Computed values

| formula | space group | theory | result |
|---|---|---|---|
| Zr4ZnGa10Al | P4mm, tetragonal | r2SCAN+rVV10 | volume 16.8 A^3/atom |
| Sc3Tl | P6_3/mmc, hexagonal | DFT (r2SCAN) | heat of formation -0.29 eV/atom |